- 3-atom W cluster on the clean buckled-dimer Si(100)-p(2×2) surface, lowest form found, unreacted with the surface: rev-vdW-DF2 (remark: the same calculation in r2SCAN+rVV10 missed its lab check; may include a change of the surface itself; an atom lies within the surface; rests on an intact structure that is metastable against reacting with the surface; a cluster reacted with the surface in this method; the flat form isn't level) detachment energy of one atom to an isolated adatom 1.32 eV
- ruthenium cluster (n = 3) on a monolayer WSe₂ support, lowest form found, unreacted with the surface: r²SCAN+rVV10 (remark: this method missed its lab check; rests on an intact structure that is metastable against reacting with the surface) detachment energy of one atom to an isolated adatom 1.82 eV